With r2SCAN meta-GGA, we obtain for Si: silicon with 1 As and 1 Sb added, and 3 Si removed, in charge state −1, structure 7a8b4c an E_rel (start = 0) of -0.64 eV.